Formula, Space group, Case, Method, Change of the cell's net moment with one Cl atom added [μB]
CuGa5O8, "F-43m, no. 216", Cl_i center, r²SCAN, 1.2
Ti3ZnN, "Cmcm, no. 63", Cl_i center, r²SCAN, 0.00
YTa2N4, Cmcm, interstitial Cl, r²SCAN, 0.00
Zr8N7, "C2/m, no. 12", Cl_i center, r²SCAN, 0.00
Hf3GaC, Cmcm, interstitial Cl, r²SCAN, 0.00
Zr2Ti2GaC3, "P6_3/mmc, no. 194", Cl_i center, r²SCAN, 0.00
Zr2TiC2, "C2/m, no. 12", Cl_i center, r²SCAN, 0.00
Sr2Fe2OSe2F2, "I4/mmm, no. 139", Cl_i center, r²SCAN, 1
Sc2ZrN3, "Immm, no. 71", Cl_i center, r²SCAN, 0.00
Ti4TaN4, I4/m, interstitial Cl, r²SCAN, 0.00
La3PbSn6, "Cmmm, no. 65", Cl_i center, r²SCAN, 0.00
HfNb3C4, "Pm-3m, no. 221", Cl_i center, r²SCAN, 0.00
Zr6O2N, "Pnnm, no. 58", Cl_i center, r²SCAN, 0.00